Calculated properties

Cs₂O₃Sn₂ (No. 4) / r2SCAN+rVV10 / density: 5.21 g/cm^3 / energy above the convex hull of competing phases: 33 meV/atom / cohesion energy: 4.03 eV atom⁻¹ [measured: Cs2O3Sn2 (orthorhombic, Pnma): density = 4.84 g/cm³]